Calculated properties

Rb₃SbO₂Cl₄ [P4/mbm] by r2SCAN+rVV10 → magnetic moment 0.00 μB/atom
RhFeO₃ [R3̄] by r2SCAN with spin-orbit coupling in second variation → orbital moment of the most magnetic atom in r2SCAN 0.028 μB